DFT results

Within RPA@r2SCAN, PbHgSeS in Pm is found to have an energy of mixing ΔE_mix (reference states: PbHgS2 and PbHgSe2, both in space group P3m1) of 4.931 meV atom⁻¹.